DFT results

Crystal	Symmetry	System	Functional	Remark	Ev-referenced +2/+1 charge-state transition energy at +2% biaxial strain in the (001) plane, most favourable orientation [eV]
diamond-cubic Ge	Fd-3m	S on Ge's site next to interstitial O, in its lowest form at each charge	HSE06	a charge isn't stable at this strain	-0.001